DFT results

diamond cubic Si (Fd-3m), Au on Si's site next to B on Si's site, charge +1, spin 1/2, about C3v symmetry, nucleus: Si with 4 Si at 2.35 to 2.39 Å, 3.61 Å from the atom with the most spin, mean of 3 alike by HSE06 hybrid DFT (remark: sensitive to the k-mesh; the isotropic part lacks core polarization) => weakest principal silicon-29 hyperfine coupling -23.8 MHz, ²⁹Si hyperfine parameter A2 (principal values ordered by magnitude) -24.4 MHz, silicon-29 hyperfine interaction along the principal axis of strongest coupling -43.9 MHz